Calculated properties

formula; system; method; remark; result
cubic BN (F-43m) with Cd on 1.56% of the B sites (1.3×10²¹ cm⁻³); periodic array of neutral dopants, at the undoped r2SCAN lattice, no spin-orbit coupling; LAK on r²SCAN geometries; not checked against measurements; "CBM shift upon doping, with host-core alignment 0.068 eV; conduction-band-edge spectral weight after doping 96 %; Cd-projected weight of the conduction-band edge 2.9 %; conduction band edge spin splitting (minority minus majority) 0.003 eV"
bulk InP (F-43m) in which Sn substitutes for 6.25% of the P (N_Sn = 1.2×10²¹ cm⁻³); regular array of uncharged dopant atoms, r2SCAN+rVV10-optimized cell of the undoped host, spin-orbit effects omitted; HSE06 on r²SCAN geometries; "not checked against measurements; its carriers are neither clearly free nor bound"; "CBM shift upon doping, with host-core alignment 0.143 eV; conduction-band-edge spectral weight after doping 90 %; Sn-projected weight of the conduction-band edge 1.7 %"
BP (F-43m) at a substitutional Cd doping level of 6.7×10²⁰ cm⁻³ (B-site dopant fraction x = 1.56%); neutral dopants in a periodic supercell, undoped r2SCAN lattice parameters, without SOC; LAK on r²SCAN geometries; "not checked against measurements; its carriers are neither clearly free nor bound"; "CBM shift upon doping, with host-core alignment 0.034 eV; conduction-band-edge spectral weight after doping 96 %; Cd-projected weight of the conduction-band edge 1.0 %"